With LAK ΔSCF on r2SCAN geometries, we obtain for an In atom (neighbours O at 2.12, 2.13, 2.16, 2.22 and 2.54 Å; H at 2.03 Å; nearest metal Zn at 3.00 Å; 2.03 Å from the defect) at an O vacancy holding one H (charge +1; as H on metal; the missing O was bonded to 3 In; nearest metals In at 2.0 Å, In at 2.2 Å, In at 2.3 Å, Ga at 3.2 Å and Zn at 3.6 Å) in reduced-density amorphous InGaZnO<sub>4</sub> (ρ = 4.75 g cm⁻³) (remark: not checked against measurements; a learned potential made the glass; without the cell's charged background, about 0.2 eV higher per unit of positive charge) a core-level In 3d binding-energy shift (relative to its element's mean in the defect-free film) of 0.51 eV.

Calculations on an In atom (neighbours O at 2.05, 2.13, 2.19, 2.24 and 2.36 Å; H at 1.91 Å; nearest metal Ga at 3.06 Å; 1.91 Å from the defect) at an O vacancy holding two H (charge 0; as two H on metals; the missing O was bonded to 3 In and 1 Zn; nearest metals In at 2.0 Å, In at 2.2 Å, In at 2.3 Å, Zn at 3.1 Å and Ga at 3.6 Å) in amorphous phase of In-Ga-Zn-O with 2:1:1 cation stoichiometry with r2SCAN ΔSCF (remark: not checked against measurements; a learned potential made the glass) yield a core-level In 3d binding-energy shift (relative to its element's mean in the defect-free film) of 0.21 eV.

With HSE06 ΔSCF on r2SCAN geometries, we obtain for a metal with a share of the trapped electrons at an O vacancy (charge 0) in amorphous phase of In-Ga-Zn-O with 3:1:2 cation stoichiometry (remark: not checked against measurements; a learned potential made the glass; some sites may ionize in a larger cell; some sites include a lasting rearrangement of the glass) a core-level In 3d binding-energy shift (relative to its element's mean in the defect-free film, mean over the 7 sites where it's bonded to 5 O) of -0.42 eV.

Calculations on an In atom (with a share of the trapped electrons; neighbours O at 2.08, 2.17, 2.19 and 2.20 Å; nearest metal In at 2.92 Å; 2.45 Å from the defect) at an O vacancy holding one H (charge -1; as H on metal; the missing O was bonded to 4 In; nearest metals In at 2.2 Å, In at 2.4 Å, In at 2.5 Å, In at 2.6 Å and In at 2.6 Å) in amorphous phase of In-Ga-Zn-O with 10:1:1 cation stoichiometry with LAK ΔSCF on r2SCAN geometries (remark: not checked against measurements; a learned potential made the glass; it may ionize in a larger cell; metals trap two of the electrons, and in HSE06 such forms are almost never as stable as charge +1; without the cell's charged background, about 0.2 eV higher per unit of positive charge) yield a core-level In 3d binding-energy shift (relative to its element's mean in the defect-free film) of -0.33 eV.

Calculations on an In atom (neighbours O at 2.05, 2.10, 2.17, 2.18 and 2.20 Å; nearest metal Zn at 3.00 Å; 3.73 Å from the defect) at interstitial H (charge +1; as a hydroxyl; nearest metals Zn at 2.3 Å, Zn at 2.3 Å, Zn at 2.7 Å, Zn at 2.7 Å and Ga at 2.8 Å) in amorphous In-Ga-Zn oxide (In:Ga:Zn = 2:1:3) with r2SCAN ΔSCF (remark: not checked against measurements; a learned potential made the glass; without the cell's charged background, about 0.2 eV higher per unit of positive charge) yield a core-level In 3d binding-energy shift (relative to its element's mean in the defect-free film) of -0.01 eV.

With LAK ΔSCF on r2SCAN geometries, we obtain for an In atom (neighbours O at 2.02, 2.07, 2.17, 2.22, 2.35 and 2.49 Å; nearest metal In at 3.09 Å; 2.64 Å from the defect) at interstitial H (charge +1; as a hydroxyl; nearest metals Ga at 2.4 Å, In at 2.6 Å, In at 2.9 Å, In at 2.9 Å and In at 3.1 Å) in amorphous phase of In-Ga-Zn-O with 3:2:1 cation stoichiometry (remark: not checked against measurements; a learned potential made the glass; includes a lasting rearrangement of the glass; without the cell's charged background, about 0.2 eV higher per unit of positive charge) a core-level In 3d binding-energy shift (relative to its element's mean in the defect-free film) of 0.32 eV.

With HSE06 ΔSCF on r2SCAN geometries, we obtain for an In atom (with a share of the trapped electrons; neighbours O at 2.12, 2.17, 2.20 and 2.26 Å; nearest metal In at 3.04 Å; 4.05 Å from the defect) at interstitial H (charge -1; as a hydroxyl; nearest metals In at 2.6 Å, In at 2.7 Å, In at 2.8 Å, In at 2.9 Å and In at 2.9 Å) in non-crystalline In<sub>2</sub>O<sub>3</sub> (remark: not checked against measurements; a learned potential made the glass; it may ionize in a larger cell; metals trap two of the electrons, and in HSE06 such forms are almost never as stable as charge +1; includes a lasting rearrangement of the glass; without the cell's charged background, about 0.2 eV higher per unit of positive charge) a core-level In 3d binding-energy shift (relative to its element's mean in the defect-free film) of -0.58 eV.

Calculations on interstitial P in zinc-blende InP (space group F-43m) (charge -1, atom: In with 4 P at 2.46 to 2.59 Å, 2.5 Å from the defect) with r2SCAN ΔSCF (remark: such values missed their lab check, which had only other elements; one k-point can split like atoms by about 0.3 eV) yield a core-level In 3d binding-energy shift (relative to the perfect crystal) of -0.60 eV, an initial-state part of the In 3d shift (relative to the perfect crystal) of -0.50 eV and a final-state (screening) part of the In 3d shift (relative to the perfect crystal) of -0.10 eV.

With r2SCAN ΔSCF, we obtain for an In atom (neighbours O at 2.07, 2.07, 2.13, 2.16 and 2.42 Å; nearest metal In at 3.31 Å; 2.84 Å from the defect) at interstitial H (charge +1; as a hydroxyl; nearest metals In at 2.7 Å, In at 2.7 Å, In at 2.8 Å, In at 3.0 Å and In at 3.1 Å) in amorphous phase of In-Ga-Zn-O with 4:1:1 cation stoichiometry (remark: not checked against measurements; a learned potential made the glass; the structure isn't a minimum in HSE06; includes a lasting rearrangement of the glass; without the cell's charged background, about 0.2 eV higher per unit of positive charge) a core-level In 3d binding-energy shift (relative to its element's mean in the defect-free film) of 0.30 eV.

With r2SCAN ΔSCF, we obtain for an In atom (neighbours O at 2.15, 2.16, 2.19, 2.20, 2.24 and 2.54 Å; nearest metal Zn at 3.18 Å; 3.71 Å from the defect) at interstitial H (charge +1; as a hydroxyl; nearest metals In at 2.5 Å, In at 2.7 Å, In at 2.7 Å, Zn at 2.8 Å and Zn at 2.9 Å) in amorphous indium-zinc oxide (1:1 In:Zn) (remark: not checked against measurements; a learned potential made the glass; includes a lasting rearrangement of the glass; without the cell's charged background, about 0.2 eV higher per unit of positive charge) a core-level In 3d binding-energy shift (relative to its element's mean in the defect-free film) of 0.01 eV.

Calculations on an In atom (with a share of the trapped electrons; neighbours O at 2.14, 2.15 and 2.26 Å; nearest metal Zn at 2.53 Å; 2.33 Å from the defect) at an O vacancy holding one H (charge -1; as H on metal; the missing O was bonded to 1 In, 1 Ga and 2 Zn; nearest metals Zn at 2.1 Å, In at 2.3 Å, Zn at 2.3 Å, Ga at 2.5 Å and Ga at 3.4 Å) in amorphous phase of In-Ga-Zn-O with 1:1:2 cation stoichiometry with r2SCAN ΔSCF (remark: not checked against measurements; a learned potential made the glass; metals trap two of the electrons, and in HSE06 such forms are almost never as stable as charge +1; includes a lasting rearrangement of the glass; without the cell's charged background, about 0.2 eV higher per unit of positive charge) yield a core-level In 3d binding-energy shift (relative to its element's mean in the defect-free film) of -0.15 eV.

Calculations on the nearest metal to an H on metal at an O vacancy holding two H (charge 0) in amorphous phase of In-Ga-Zn-O with 2:1:2 cation stoichiometry with HSE06 ΔSCF on r2SCAN geometries (remark: not checked against measurements; a learned potential made the glass; some sites include a lasting rearrangement of the glass) yield a core-level In 3d binding-energy shift (relative to its element's mean in the defect-free film, mean over 4 sites where that is In) of -0.18 eV, a core-level In 3d binding-energy shift (relative to its element's mean in the defect-free film, lowest of 4 sites where that is In) of -0.41 eV, a core-level In 3d binding-energy shift (relative to its element's mean in the defect-free film, highest of 4 sites where that is In) of -0.06 eV and a scatter (1σ) of the core-level In 3d binding-energy shift (over 4 sites where that is In) of 0.15 eV.